Computed values

formula, space group, functional, theoretical electronic band gap [eV]
Au2Ni3Ti, Cmmm, HSE, 0.0